Computed values

Within PBEsol, an ultrathin sheet of CrCl3 (chromium trichloride) (on the lattice of CrBr3) is found to have an ionization energy of 6.63 eV.
A sheet of ZrSn3S8 (-0.75% uniaxial strain in its plane, at right angles to a shortest lattice vector) was studied in LDA, where its ionization energy equals 6.80 eV.
Within r2SCAN, an ultrathin sheet of As (arsenic) is found to have an ionization energy of 4.97 eV.
Within AM05, an ultrathin sheet of InS (indium(II) sulfide) (+2.4% uniaxial strain along a shortest lattice vector) is found to have an ionization energy of 6.25 eV.
An ultrathin sheet of Bi4Se3Te3 was studied in PBE, where its ionization energy equals 5.65 eV.
An ultrathin sheet of BiSbSe3 (-1.2% biaxial strain in its plane) was studied in PBEsol, where its ionization energy equals 5.71 eV.
Within HSE06, an ultrathin sheet of InSSbTe2 (remark: doubtful) is found to have an ionization energy of 5.92 eV.
Within HSE06, an ultrathin sheet of SSeZr (+2% biaxial strain in its plane) (remark: doubtful) is found to have an ionization energy of 6.50 eV.